Simulation summary

Sr2Au5Sn2 (No. 12)
functional: r²SCAN
interband imaginary permittivity ε″ at 3 eV: 8.3
interband imaginary permittivity ε″ at 5 eV: 4.8